First-principles data

Crystal; Space group; System; Theory; Remark; Surface energy [J/m^2]
InZnAsSe(11-20) slab; R3m; slab thickness = 12.5 Å; PET-MAD-S 1.6+D3(BJ) (machine-learned potential); -; 0.60
Co2Ag2Cu; C2/m; (001) surface, 5.5 Å film; HSE12s; doubtful: it includes the strain energy of another functional's geometry; 1.02